Computed values

Compound & Symmetry & Case & Method & Remark & Result \\
\hline
4H-SiC & - & Ga-C pair (Ga$_{\mathrm{Si}}$–C$_{\mathrm{i}}$), most favourable atomic arrangement for each defect charge & DD-r²SCAN & not checked against measurements & transition level above valence band (0/-1) 2.20 eV; pressure coefficient of the transition level's height above the valence band (0/-1) 2 meV/GPa; pressure coefficient of the transition level's depth below the conduction band (0/-1) 1 meV/GPa \\
C & Fd-3m & B on C's site next to O on C's site, in its lowest form at each charge & DD-r²SCAN & the spin is unsure & transition level above valence band (0/-1) 3.55 eV; pressure coefficient of the transition level's height above the valence band (0/-1) 11 meV/GPa; pressure coefficient of the transition level's depth below the conduction band (0/-1) -6 meV/GPa \\
wurtzite GaN & P63mc & Be on Ga's site next to Mn on Ga's site, in its lowest form at each charge & r2SCAN & not checked against measurements & transition level above valence band (+1/0) 0.89 eV; pressure coefficient of the transition level's height above the valence band (+1/0) -3 meV/GPa; pressure coefficient of the transition level's depth below the conduction band (+1/0) 39 meV/GPa \\
GaAl3P4 & P-43m & Nb on Al's site, an ordered alloy & HSE06 & less sure for a partly filled d or f shell; a charge may not be stable & transition level above valence band (+2/+1) 0.26 eV; transition level below conduction band (+2/+1) 2.05 eV \\